Within r²SCAN+rVV10, the band of the bend of NH bonded to two Si (the higher in wavenumber of 2 such; one mode per cell) at the reacting site after the step N-H* + SiMe3(NMe2) → N-SiMe3* + HNMe2 on Si(100)-(2×1), with one NH2 and one H on each dimer, and every NH2 on the same side of the row (1.2 nm² cell) (remark: not checked against measurements; this method's intensities are noisy on Si and Ge, and weak ones by twofold or more; the product may have lower forms) is found to have an absolute IR intensity A per cell (E-field perpendicular to the surface) of 38 km/mol. The band of the rock of NH2 bonded to Si (the 2nd highest in wavenumber of 3 such; one mode per cell) at the reacting site after the step N-H* + Hf(NEtMe)4 → N-Hf(NEtMe)3* + HNEtMe on β-Si3N4(0001) functionalized with NH2 at 6.0/nm² and NH at 6.0/nm² (1.5 nm² surface cell) was studied in DFT-PBEsol (remark: not checked against measurements; the product may have lower forms; less sure, as it couples to atoms that were held; rough, from few k-points), where its total in-plane IR intensity per cell (both components added) equals 1.5 km/mol. The band of the O-H stretch of hydrogen-bonded OH bonded to Hf and Si (one mode per cell) at the reacting site after the step O-H* + HfCl4 → O-HfCl3* + HCl on α-cristobalite SiO2(101) slab bearing 4.9 single silanols (≡Si-OH) per square nanometer of surface (1.6 nm² surface cell) was studied in DFT-PBEsol (remark: not checked against measurements; the product may have lower forms; rough, from few k-points), where its total in-plane IR intensity per cell (both components added) equals 870 km/mol.